SrNiTeO6 (P312); r2SCAN+U; ab-plane hole mass 8.1 m_e; mh* along c 4.7 m_e
ZnIn2S4 (P-42m); r2SCAN; ab-plane hole mass 1.0 m_e; mh* along c 1.1 m_e
CsLi2OsBr8 (P-1); r2SCAN+rVV10; hole effective mass at 18° from the b axis 6.1 m_e; hole effective mass at 19° from the normal to the ab plane 16 m_e; hole effective mass at 13 degrees from the crystallographic a direction 30 m_e
ordered CaTe0.5Se0.5 (P4/mmm); r2SCAN+rVV10; ab-plane hole mass 0.58 m_e; mh* along c 0.76 m_e
Na2LaBiS4 (P2/m); r2SCAN+rVV10; hole mass 12° off the c-axis 0.30 m_e; hole effective mass at 12 degrees from the direction perpendicular to the bc plane 1.2 m_e; hole effective mass along the b axis 1.8 m_e
RbSbSe2 (P-1); r2SCAN+rVV10; effective hole mass 6° away from the [111] direction 1.4 m_e; hole effective mass at 21° from the b axis 5.7 m_e; effective hole mass 32° away from the [10−1] direction 10 m_e
C12H5Cl2N5O7 (P-1); r2SCAN+rVV10; effective hole mass 7° away from the [01−1] direction 4.2 m_e; hole effective mass at 15 degrees from the direction perpendicular to the bc plane 30 m_e; effective hole mass 27° away from the [011] direction 48 m_e
NiIrSbO6 (P42nm); r2SCAN+U; ab-plane hole mass 6.9 m_e; mh* along c 6.4 m_e
Rb3Ge2Cl7 (I4/mmm); r2SCAN+rVV10; ab-plane hole mass 0.12 m_e
KAlVCl6 (P-31c); r2SCAN+U+rVV10; ab-plane hole mass 32 m_e
Ca3MnO4 (Pmmm); r2SCAN+U; mh* along a 1.7 m_e; mh* along c 4.1 m_e
MgSn(SO4)3 (R3c); r2SCAN; ab-plane hole mass 2.3 m_e; mh* along c 8.7 m_e
KZnAsCl6 (P312); r2SCAN+rVV10; ab-plane hole mass 16 m_e; mh* along c 12 m_e
AgIrF7 (Pnma); r2SCAN; mh* along c 2.0 m_e; hole effective mass along the b axis 6.9 m_e; mh* along a 17 m_e
C24H26Co (P-1); r2SCAN+rVV10; effective hole mass 7° away from the [10−1] direction 3.6 m_e; effective hole mass 13° away from the [1−11] direction 9.4 m_e; effective hole mass 22° away from the [110] direction 26 m_e
Li2CdO2 (P-3m1); r2SCAN; ab-plane hole mass 1.1 m_e; mh* along c 3.1 m_e
C15H16N2O4S (P-1); r2SCAN+rVV10; effective hole mass 22° away from the [01−1] direction 14 m_e; effective hole mass 21° away from the [1−1−1] direction 26 m_e
K3ErSi2O7 (P63/mcm); r2SCAN; ab-plane hole mass 1.6 m_e; mh* along c 9.4 m_e
RbV(HPO3)2 (Cmc21); r2SCAN+U; hole effective mass along the b axis 2.0 m_e; mh* along a 2.6 m_e
C6H4Cl2N2NiO (P2/c); r2SCAN+rVV10; mh* along a 0.54 m_e
CsRb2Mg2Cl7 (I4/mmm); r2SCAN+rVV10; ab-plane hole mass 4.1 m_e; mh* along c 7.7 m_e
Fr2LiGaF6 (P-3m1); r2SCAN; ab-plane hole mass 22 m_e; mh* along c 14 m_e
CsRbPdSe2 (Imm2); r2SCAN+rVV10; hole effective mass along the b axis 0.95 m_e; mh* along a 1.1 m_e; mh* along c 3.2 m_e
Cd(SeH)Br (C2/m); r2SCAN+rVV10; hole effective mass along the b axis 0.34 m_e; hole mass 12° off the c-axis 1.9 m_e; hole effective mass at 12 degrees from the direction perpendicular to the bc plane 3.1 m_e